## monoclinic Rb4YI7 in C2/m
r2SCAN+rVV10 results
E_f: -1.63 eV atom⁻¹

## orthorhombic SrCr10O15 in Cmce
r2SCAN+U shifted to the HSE06 gap results
refractive index along the a axis at 589 nm: 1.75
refractive index along the b axis at 589 nm: 1.09
refractive index at 589 nm for light polarized along c: 1.60

## VBr4F6 in P21/c
r2SCAN+rVV10 results
average partial charge on vanadium by Bader partitioning: 2.62 e
average partial charge on bromine by Bader partitioning: 0.24 e
average partial charge on fluorine by Bader partitioning: -0.60 e

## rhombohedral Na3La3SnS8 in R-3m
r2SCAN+rVV10 results
E(VB) − E(VB−1): 0.00 eV

## trigonal KCuSnCl6 in P-31c
r2SCAN+rVV10 results
Sn–Cl nearest-neighbor distance: 2.46 Å
Cu–Cl nearest-neighbor distance: 2.51 Å
K–Cl nearest-neighbor distance: 3.07 Å

## triclinic C11H18N2Sn in P-1
r2SCAN+rVV10 results
average Bader volume per N atom: 12.8 Å³
average Bader volume per H atom: 6.7 Å³
average Bader volume per Sn atom: 15.0 Å³
average Bader volume per C atom: 10.5 Å³

## tetragonal In4As3Se in I-42m
r2SCAN+rVV10 results
real relative permittivity (n² − k²) at 633 nm: 7.6
imaginary permittivity ε″ at 633 nm: 0.35

## CaMnCoAs2 in Cm
DFT-r2SCAN results
occupation n_4p per As atom: 4.4
arsenic 4p band centre (filled states only, Fermi level at zero): -3.32 eV